First-principles data

LaZn₂GaAl [Imm2] was studied in MACE-MPA-0 (machine-learned potential), where its heat of formation equals -0.49 eV/atom.